## Mo2IrB2 in Pnnm, orthorhombic, crystal structure from r2SCAN, cell edges c, a, b in order of increasing length
PBEsol + Boltzmann transport with a constant relaxation time results
remark: the same calculation in r2SCAN missed its lab check on Hall coefficients for a constant mean free path; the mean Hall coefficient's sign depends on the scattering that is assumed
ordinary weak-field Hall coefficient at 295 K (negative if electron-like) (field along a): -2.57 ×10⁻¹⁰ m³/C
ordinary weak-field Hall coefficient at 295 K (negative if electron-like) (field along b): -5.41 ×10⁻¹⁰ m³/C
ordinary weak-field Hall coefficient at 295 K (negative if electron-like) (field along c): 2.30 ×10⁻¹⁰ m³/C
ordinary weak-field Hall coefficient at 295 K (negative if electron-like) (averaged over directions): -1.89 ×10⁻¹⁰ m³/C

## reaction Al(CH3)3Cl* + TiCpCl2* → Ti(CH3)CpCl2* + Al(CH3)2Cl* on Al-terminated Al3Ti(110)
rev-vdW-DF2 results
remark: this method missed its lab check; only an estimate, as no saddle converged
activation barrier from the separately adsorbed reactants: 1.55 eV

## gas-phase DEA reaction LaCl3(PH3) + e⁻ → LaCl2(PH3)⁻ + Cl
PBE0-D3(BJ)//ωB97X-D3(BJ) results
remark: not checked against measurements; a ground state's spin is unsure
thermochemical threshold energy at 0 K: 4.28 eV

## isolated neutral Zn–Xe diatomic system, CM-frame energies, classical scattering off the repulsive wall of the lowest electronic state found
scalar-relativistic r2SCAN results
remark: not checked against measurements
momentum-transfer cross section (at 100 eV): 4.64 Å²
momentum-transfer cross section (at 300 eV): 2.91 Å²
momentum-transfer cross section (at 1000 eV): 1.63 Å²
momentum-transfer cross section (at 3000 eV): 0.855 Å²

## Ga2O3 in C2/m, monoclinic, cleavage along the (001) plane, beta gallium oxide type, a longest, b shortest, beta = 104 deg, two oxygen-terminated faces formed by separating atomic layers originally 0.71 Å apart
r2SCAN meta-GGA results
remark: on a k-mesh that may miss the band edges
calculated band gap (at a rigid opening of 0.15 Å): 2.92 eV
calculated band gap (at a rigid opening of 0.3 Å): 2.61 eV
calculated band gap (at a rigid opening of 0.45 Å): 2.15 eV
calculated band gap (at a rigid opening of 0.54 Å): 1.91 eV
calculated band gap (at a rigid opening of 0.6 Å): 1.75 eV
calculated band gap (at a rigid opening of 0.8 Å): 1.31 eV

## TiO2:Al (rutile, 2 Al_Ti + 1 V_O in 16 f.u.), most stable structure found, P1 symmetry, monodomain (110) film epitaxially constrained to SnO2, axes referred to ideal rutile with a ≤ b, evaluated at fixed strain and 0 K
r2SCAN+rVV10 with PBEsol's Born charges and ε∞ results
remark: this method missed its lab check; the rutile cell can't hold a distortion that may lower it; for one orientation of the dopants; the cell is polar, so this may be a frozen ferroelectric's response; undoped rutile TiO2 comes out much too soft
lowest principal static permittivity: 37.0
middle principal static permittivity: 70.0
highest principal static permittivity: 109

## Zr2Ir in I4/mcm, tetragonal, crystal structure from r2SCAN
PBEsol + Boltzmann transport with a constant relaxation time results
remark: the same calculation in r2SCAN missed its lab check on Hall coefficients for a constant mean free path; the lattice has imaginary phonons at 295 K in one or more functionals; the mean Hall coefficient's sign depends on the scattering that is assumed
ordinary weak-field Hall coefficient at 295 K (negative if electron-like) (field along a): 3.08 ×10⁻¹⁰ m³/C
ordinary weak-field Hall coefficient at 295 K (negative if electron-like) (field along c): -4.51 ×10⁻¹⁰ m³/C
ordinary weak-field Hall coefficient at 295 K (negative if electron-like) (averaged over directions): 0.554 ×10⁻¹⁰ m³/C

## hexagonal SiC (4H, P6₃mc) with 3.0×10²¹ Te atoms/cm³ occupying 6.25% of the C positions, dopants: neutral and periodic, site: hexagonal, neighbors: 4 Si, lattice: undoped r2SCAN, site symmetry: 3m, SOC: off
TASK on r2SCAN geometries results
remark: not checked against measurements; another form is close in energy, and other methods may prefer it; the valence band edge is ill-defined
calculated mean energy of the second-lowest impurity band in the gap (above the valence band edge): 1.24 eV
calculated bottom of the second-lowest impurity band in the gap (above the valence band edge): 0.87 eV
calculated top of the second-lowest impurity band in the gap (above the valence band edge): 1.72 eV
filling of the second-lowest impurity band in the gap: 100 %
share on Te of the second-lowest impurity band in the gap: 20 %
share on Te's neighbors of the second-lowest impurity band in the gap: 29 %